Computed values

Within r²SCAN, W$_{6}$Mo$_{5}$Fe (P-1, no. 2) is found to have a shortest W–Mo bond length of 2.70 Å, a W–W nearest-neighbor distance of 2.70 Å and a shortest W–Fe bond length of 2.71 Å. Within r²SCAN, KPd$_{2}$F$_{5}$ (Pnma, no. 62) is found to have a shortest Pd–F bond length of 1.97 Å and a shortest K–F bond length of 2.72 Å.